| formula | case | theory | remark | reaction energy with each species adsorbed separately [eV] |
|---|---|---|---|---|
| reaction AlH(hfac)* → Al(hfac)* + H* on Al/Cu-terminated η2-CuAl(001) (axes b < c < a) | hfac: hexafluoroacetylacetonate | r²SCAN+rVV10//rev-vdW-DF2 | this method puts whole depositions too far uphill | 0.76 |
| CH3I(a) → CH3(a) + I(a) on the Al-terminated (100) face of NiAl | - | r²SCAN+rVV10//rev-vdW-DF2 | not checked against measurements | -2.62 |
| reaction IrO(Cp)* → Ir(Cp)* + O* on Ir(100) | - | optB88-vdW//rev-vdW-DF2 | this method puts whole depositions too far uphill; an adsorbate's ring lies on the surface, and has nearly left its metal | -0.36 |
| the reaction H2O* → OH* + H* on Ru(0001) precovered with 6.9 Cl per nm² | 1.02 nm² cell | rev-vdW-DF2 | not checked against measurements | 0.63 |
| surface reaction NH3(ads) + Br(ads) → NH2(ads) + HBr(ads) on Mo(321) bearing 6.3 preadsorbed Br per nm² | 1.11 nm² cell | optB88-vdW//rev-vdW-DF2 | not checked against measurements; the layer rearranges into a higher form than its reference, and a lower one may exist | 1.26 |
| CHCCHCHCHCCH* → CHCCHCHCHCC* + H* on Rh(100) | - | r²SCAN+rVV10//rev-vdW-DF2 | not checked against measurements | 0.14 |
| reaction Al(CH3CH(CH2)CH3)(dmap)* → Al(CH3CH(CH2)CH3)* + dmap* on Al-terminated Ni2Al3(10-11) | dmap: 1-dimethylamino-2-propoxide | r²SCAN+rVV10//rev-vdW-DF2 | this method puts whole depositions too far uphill | -0.20 |
| elementary reaction Al(CH3)2Cl2(ads) + ZrCl3(ads) → Zr(CH3)Cl3(ads) + Al(CH3)Cl2(ads) on the Al-terminated (110) surface of ZrAl3 (D0_23) | - | rev-vdW-DF2 | this method puts whole depositions too far uphill | -0.93 |